Simulation summary

| Formula | Space group | Case | Method | Result |
|---|---|---|---|---|
| Fe8Co | I4/mmm | - | r2SCAN meta-GGA | E_f -0.06 eV atom⁻¹ |
| A15 Mo3Sn | Pm-3n | Sc substituting for Mo, 1 in 24 | r2SCAN+D3(BJ)-ATM | ΔE_sub -0.81 eV |
| monoclinic In2GaPAs2 | #6 | - | DFT (PBEsol) | theoretical electronic gap between occupied and empty levels 0.000 eV |
| rhombohedral MgMnIn4S8 | #160 | - | SCAN+rVV10 | net magnetic moment μ 0.36 μ_B/atom |